Computed values

We ran transition-state theory on r2SCAN-D4//PBE0-D3(BJ) on the gas-phase reaction IrF3 + H2 → IrHF2 + HF (remark: not checked against measurements; oxidative addition wasn't searched) and found that its log10(k$_{obs}$/s⁻¹) under pseudo-first-order conditions, 100 Pa co-reactant, 200 °C is 3.3, its log10(k$_{obs}$/s⁻¹) under pseudo-first-order conditions, 100 Pa co-reactant, 300 °C is 3.4 and its log10(k$_{obs}$/s⁻¹) under pseudo-first-order conditions, 100 Pa co-reactant, 400 °C is 3.5.